Computed values

Substitutional nitrogen neighboring substitutional carbon (NGe–CGe) in diamond-cubic Ge in Fd3̄m (q=-3, site symmetry C1, expt. lattice) was studied in r²SCAN, where its bond length r(C–N) at the defect centre (64-site cell, one-point Brillouin-zone sampling) equals 1.234 Å and its total spin moment m_spin equals 0 Bohr magnetons.
Within HSE06-D3//r2SCAN+rVV10, NO adsorbate on F-modified α-cristobalite SiO₂(101) (F: 4.9 nm⁻²) (non-dissociative adsorption, θ = 0.61 nm⁻²) (remark: not checked against measurements) is found to have an E_ads (negative for stable adsorption) of -0.15 eV.